[DFT-PBEsol] Ti2SiC [P63/mmc], dilute Hg solute: E_sol(Hg_Si) = 0.90 eV, heat of solution of mercury on the silicon sublattice at the solubility limit = 0.90 eV, relaxation volume of Hg on the Si site = 8.3 Å3